Computed values

wurtzite-structure Al0.67Sc0.33N with 12.5% anion-site occupancy by oxygen and 4.17% charge-compensating metal-site vacancies, stress-free, Al30Sc16N42O6 SQS supercell, one configuration / r2SCAN+rVV10 / ρ 3.333 g cm⁻³ / effective polar phonon frequency normal to the c axis 608 cm-1 / effective polar phonon frequency along c 465 cm-1
conversion of adsorbed (CH3)3CN and adsorbed oxygen into adsorbed CH3C(CH2)(CH3)N and adsorbed OH on W(110) / harmonic transition-state theory on rev-vdW-DF2 (remark: this method missed its lab check on barriers) / 200 °C forward rate constant per site at unit coverages, log10(k/s⁻¹) -3.7 / 300 °C forward rate constant per site at unit coverages, log10(k/s⁻¹) -0.9 / 400 °C forward rate constant per site at unit coverages, log10(k/s⁻¹) 1.0 / log₁₀(k_−1/s⁻¹), reverse step, per site with θ = 1 for each reacting adsorbate, T = 300 °C 7.8
Nb [Im-3m], manganese replacing niobium at the pure screw (1/2)⟨111⟩ dislocation, b = 1/2⟨111⟩, line direction ⟨111⟩, defect spacing of 8.5 Å along the line / DFT-PBEsol / dNN(Mn) in the bulk 2.74 Å / Löwdin charge of Mn in the bulk 0.33 e
the gas-phase dissociation YCl2 → YCl + Cl / PBE0-D3(BJ)//ωB97X-D3(BJ) (remark: not checked against measurements) / bond dissociation energy at 0 K 5.10 eV
Co_Se defect in a free-standing 2H-WSe2 monolayer / DFT-HSE06 (remark: a hybrid suits the metal reservoir poorly; a lower bound, as the guest's own compounds aren't counted; not checked against measurements) / W-rich formation energy for charge state q = 0, with cobalt supplied from its hcp metal 2.44 eV / Se-rich formation energy for charge state q = 0, with cobalt supplied from its hcp metal 3.41 eV
hydrogenated amorphous silicon carbonitride (a-SiCN:H, 39 at.% H, Si36N22C28H54 cell), one NH3 molecule / transition-state theory on r2SCAN on r2SCAN+rVV10 geometries (remark: not checked against measurements; the glass is a bond-switching model; uncertain by an order of magnitude or more; a real film may be far more permeable; in some cells a lower path may be missing) / base-10 logarithm of the dilute-gas permeability P in mol/(m s Pa) at 200 °C, median across 5 cells -20.9 / base-10 logarithm of the dilute-gas permeability P in mol/(m s Pa) at 400 °C, median across 5 cells -19.1
θ-Al2O3, F_O center, charge 0, spin 1/2, on the O site with 3 Al at a mean 1.79 Å, about Cs symmetry, nucleus: O with 3 Al at 1.75 to 1.87 Å, 1.75 Å from the atom with the most spin, mean of 2 alike / DFT-HSE06 (remark: this charge is never the stable one) / ¹⁷O HFC principal value Aii (lowest in magnitude) -62.4 MHz / ¹⁷O HFC principal value Aii (second largest in magnitude) -62.9 MHz / largest-magnitude principal value of the ¹⁷O hyperfine tensor -81.6 MHz / core contribution to the ¹⁷O Fermi contact term 3.68 MHz
Zr5Pd9P7 [Amm2], r2SCAN-optimized geometry with lattice parameters a < c < b / DFT-r2SCAN / G/A (ballistic) across (111) 0.149 ×10¹⁵ S/m²
Si(100)-(2×1):H with one H per dimer atom, reaction Si-H* + Ru(cymene)(chd) → Si-Ru(chd)(cymene·H)* (Ru(cymene)(chd) = (1,3-cyclohexadiene)(p-cymene)ruthenium), 1.18 nm² periodic slab model / r2SCAN+rVV10 (remark: the product is barely a minimum) / final-state (FS) bond length of the new H–C bond 1.29 Å / final-state (FS) bond length of the new Ru–Si bond 2.48 Å
reduced-density amorphous InGaZnO4 (ρ = 5.24 g cm⁻³), O atom (neighbours Ga at 1.82 Å (which has 4 O), Zn at 1.92 Å (4 O), Zn at 1.98 Å (3 O); 2.96 Å from the defect) at interstitial H (charge -1; as H on metal; nearest metals Zn at 1.6 Å, Zn at 1.7 Å, Ga at 2.7 Å, Zn at 3.1 Å and In at 3.1 Å) / DFT-r2SCAN (remark: not checked against measurements; a learned potential made the glass; usually not the lowest form at this charge; without the cell's charged background, about 0.2 eV higher per unit of positive charge; with the core hole its sign may differ) / O 1s binding energy shift without final-state effects, relative to the O average in the defect-free film -0.33 eV / ΔEB(O 1s, initial state) with respect to the same site in the defect-free cell -0.40 eV
the aqueous cleavage of the Si-C bond of Si(OH)3-C2H5 (a cluster model of a low-k film, as made or after a plasma) by water, 3 further explicit waters, in pure water, an alternative to the lowest path found, direct path with no adduct / ωB97M-V/SMD//B3LYP-D4 (remark: this method missed its lab check) / Gibbs free energy barrier at 25 °C (largest rise from the reactants or any preceding minimum) 206.9 kJ mol⁻¹
amorphous In-Ga-Zn oxide (In:Ga:Zn = 3:1:2), Zn atom (bonded to 4 O at 1.92 to 2.29 Å), defect-free, quenched sample 4 / DFT-r2SCAN (remark: such values missed their lab check; a learned potential made the glass) / electric quadrupole interaction constant C_Q(⁶⁷Zn) 34.6 MHz / EFG tensor asymmetry 0.80
amorphous In-Ga-Zn oxide (In:Ga:Zn = 2:1:2), In atom (with a share of the trapped electrons; neighbours O at 2.11, 2.18, 2.34 and 2.39 Å; nearest metal Ga at 2.70 Å; 2.01 Å from the defect) at an O vacancy (charge 0; the missing O was bonded to 3 In and 1 Ga; nearest metals Ga at 1.8 Å, In at 2.0 Å, In at 2.4 Å, In at 2.5 Å and Ga at 3.5 Å) / HSE06 on r2SCAN geometries (remark: such values missed their lab check, which had only other elements; a learned potential made the glass) / quadrupole coupling constant C_Q of ¹¹⁵In -326 MHz / EFG tensor asymmetry 0.21
a free-standing (010) film of 6 cation layers cut from monoclinic (P21/c) HfO2, with 1 × (O replaced by NH) on each face per 26 Å² cell / HSE06 on r2SCAN+rVV10 geometries (remark: not checked against measurements) / surface formation energy (mean of both faces, relative to the crystal and free NH3 and H2O at 0 K) 2.1 J/m² / E_rel w.r.t. bulk monoclinic P21/c, NH3(g) and H2O(g) at 0 K 565.8 meV per cation / substitution energy relative to the clean slab, per O replaced by NH, with NH3 as reactant and H2O as by-product (negative if exothermic) 1.041 eV
hexagonal CdS, Sb_S center / DFT-HSE06 (remark: not checked against measurements) / transition level ε(3+/+) measured from the VBM 0.60 eV / transition level ε(3+/+) measured down from the CBM 1.62 eV / transition level ε(+/0) measured from the VBM 0.62 eV / transition level ε(+/0) measured down from the CBM 1.60 eV / transition level ε(0/-) measured from the VBM 1.28 eV / transition level ε(0/-) measured down from the CBM 0.95 eV
gas-phase reaction HfCpCl3 + cyclo[NHSiH2NHSiH2] → Hf(NHSiH2NHSiH2(cyclo[CHCHCHCHCH]))Cl3, second reactant: a molecular model of a silazane ring of two Si; surface modeled: silicon nitride / PW6B95-D3(BJ)//ωB97X-D3(BJ) (remark: not checked against measurements; the new group bends back onto the metal, which a surface may not allow; a structure keeps a stray imaginary mode) / molar reaction enthalpy ΔrH at T = 298 K -11.5 kJ mol⁻¹
Hf0.5Zr0.5O2:Ti (Pca2₁, Ti on 6.25% of cation sites), (111) film with εxx = εyy = -1% in the film plane, one Hf15Zr15Ti2O64 SQS supercell, homogeneous reversal, former spacer layers carrying the polarization afterwards and former polar layers acting as spacers / HSE06 on r2SCAN+rVV10 geometries (remark: not checked against measurements; may be too low, as this method's own top may lie elsewhere; another path to the same state is lower) / polarisation switching barrier 42.9 meV per formula unit
hydroxylated (001) face of anatase-phase TiO2 bearing 4.7 terminal OH groups per square nanometer, O atom (in C9H21O6Ti; bonded to C and Ti; accepting an H bond from O; one of 3 alike) of the adsorbed product of the step O-Ti(OiPr)3* + O3 → O-Ti(OiPr)2(OCMe2-OOOH)* (earlier: Ti(OiPr)4 binds at O-H and loses OiPr as iPrOH), coverage = 0.78/nm2 / r2SCAN on r2SCAN+rVV10 geometries (remark: the real surface's full reconstruction is left out; the product may have lower forms) / O Bader charge (ground state) -1.16 e / QTAIM charge of O in the presence of the core hole, including the hole's charge -0.71 e / screening electrons gained by the adsorbate with the core hole (Bader count, which overstates charge transfer) 0.19 / initial-state O 1s CLS range over like atoms (max − min) 0.15 eV
normal In-O bond near the interface of a-HfO2 on a-InGaZn4O7, 0.7 Å into the amorphous InGaZn4O7 from interface 2, total charge 0, reaction: In-O + H2 → In-H + H-O / r2SCAN+rVV10 (remark: one path at one site in one model; not checked against measurements) / energy barrier from the initial state to the transition state 1.45 eV / activation energy of the reverse reaction 1.29 eV / ΔE = E_final − E_initial 0.16 eV
polar orthorhombic ZrO2 (space group Pca2_1) with 3.12% of the cations replaced by Sr and 3.12% by Mo, stress-free, Zr30SrMoO64 SQS supercell, one configuration / DFT-r2SCAN (remark: not checked against measurements) / bulk modulus (Voigt–Reuss–Hill average) 156 GPa / shear modulus (Voigt–Reuss–Hill average) 93 GPa
bare TiN(100) versus amorphous SiO2 with 4.1 OH per nm², initial uptake of Hf(NO3)4 with no inhibitor, 10 Pa precursor partial pressure / transition-state theory on optB88-vdW//r2SCAN+rVV10 (no better than guessing on published processes) (remark: r2SCAN+rVV10 missed its lab check on sticking probabilities; first steps on ideal surfaces, not a film's selectivity; one patch of a glass that a learned potential made; the slab has a lower form; this approach missed its lab check on selectivity; uptake on TiN(100) may be too high) / log₁₀ of the uptake selectivity ratio, TiN(100) over SiO2, at 250 °C 2.4 / log₁₀ of the uptake selectivity ratio, TiN(100) over SiO2, at 350 °C 3.0
aqueous equilibrium [Ce(H2O)8]³⁺ + NH3 ⇌ [Ce(NH3)(H2O)8]³⁺ / ωB97M-V/SMD//B3LYP-D4 with 12 explicit outer waters (remark: this method missed its lab check; the method's mean absolute error on like measurements is 1.8 log units) / log stability constant (log₁₀ K) at 25 °C 4.3 / ΔrG° at 25 °C -24.6 kJ mol⁻¹
an O vacancy holding one H in amorphous In-Ga-Zn oxide (In:Ga:Zn = 5:1:6), mean over sites / DFT-HSE06 (remark: a learned potential made the glass; not checked against measurements; leaves out levels buried in the valence band, so may be too shallow; some of its traps are shallow in r2SCAN, and may ionise in a larger cell) / filled Kohn-Sham defect level relative to the conduction band minimum, charge -1 -0.55 eV
decomposition of the SiBr adsorbate to Br and Si adatoms on molybdenum (321) / harmonic transition-state theory on optB88-vdW//rev-vdW-DF2 (remark: the same calculation in rev-vdW-DF2 missed its lab check on barriers; the saddle is mainly another motion than the bond's breaking) / lg(k_fwd/s⁻¹) at 200 °C 10.2 / lg(k_fwd/s⁻¹) at 300 °C 10.6 / lg(k_fwd/s⁻¹) at 400 °C 10.8 / log₁₀(k_−1/s⁻¹), reverse step, per site with θ = 1 for each reacting adsorbate, T = 300 °C -7.9